Crystal  System  Method  Remark  Result
Ge(100)-(2×1), with one H on each dimer atom  band of the N-C stretch of CH2 bonded to C and N (mixed with the C-C stretch of CH3 bonded to C; the lower in wavenumber of 2 such; one mode per cell) at the reacting site after the step Ge-H* + Hf(NEtMe)4 → Ge-NEtMe* + HfH(NEtMe)3, 1.3 nm² cell  GGA-PBEsol  the product may have lower forms  average length of the bonds undergoing the stretching vibration 1.455 angstrom
amorphous AlOF  ligand transfer F* + Ga(CH3)3 → CH3* + GaF(CH3)2, which hands CH3 to a top Al atom (originally bonded to 4 F and 2 O), 1.39 nm² cell  rev-vdW-DF2//r²SCAN+rVV10  not checked against measurements; one site of one small amorphous model; the starting site has a lower form  adsorption energy before reaction (negative if bound) -0.65 eV; energy of the adsorbed products relative to the separated reactants, before desorption -0.06 eV
Ga-Zn-O in the amorphous phase (Ga:Zn at. ratio 5:1)  O atom (bonded to 3 Ga; 2.78 Å from the defect) at an O vacancy (charge +2; the missing O was bonded to 3 Ga; nearest metals Ga at 2.2 Å, Ga at 2.5 Å, Ga at 2.6 Å, Ga at 3.1 Å and Zn at 3.1 Å)  r²SCAN  not checked against measurements; a learned potential made the glass; without the cell's charged background, about 0.2 eV higher per unit of positive charge; with the core hole its sign may differ  initial-state O 1s core-level shift (CLS) from the mean O binding energy in the defect-free film 0.62 eV; initial-state contribution to the O 1s binding energy shift, referenced to the same atom with no defect present 0.41 eV
the reaction Si2H6* → 2 SiH3* on Si-terminated IrSi(011) (axes b < a < c) precovered with 4.4 PF3 per nm²  1.57 nm² cell  RPBE//rev-vdW-DF2  an adsorbed state may be short-lived; only an estimate, as no saddle converged; further bonds break past the saddle  reverse reaction barrier with respect to separately adsorbed products 1.75 eV